formula, case, functional, remark, initial-state O 1s binding-energy shift (relative to its element's mean in the defect-free film) [eV], initial-state O 1s binding-energy shift (relative to the same atom without the defect) [eV]
amorphous InGaZnO4, "O atom (bonded to 2 In and 1 Ga; 2.33 Å from the defect) at an O vacancy holding two H (charge +2; as one H on metal and a hydroxyl; the missing O was bonded to 3 In and 1 Zn; nearest metals In at 1.8 Å, Zn at 2.0 Å, In at 2.4 Å, In at 2.6 Å and Ga at 3.5 Å)", r²SCAN, "not checked against measurements; a learned potential made the glass; includes a lasting rearrangement of the glass; without the cell's charged background, about 0.2 eV higher per unit of positive charge; with the core hole its sign may differ", -0.01, 0.36